O_i near the SiO2/4H-SiC interface, polar (0001) and (000-1) faces (4H-SiC (0001) Si-face/SiO2, interface 1, 4.6 Å into the 4H-SiC, charge 0 bonded to 1 C and 1 Si, charge -2 bonded to 3 Si) was studied in HSE06 hybrid DFT (remark: one site in one model; this method missed its lab check), where its 0/-2 trap level above the valence band edge of 4H-SiC equals 2.92 eV, its EC − E(0/-2) for 4H-SiC equals 0.22 eV, its thermodynamic transition level ε(0/-2) relative to the valence band maximum of amorphous SiO2 equals 5.03 eV and its (0/-2) charge transition level below the CBM of amorphous SiO2 equals 2.45 eV.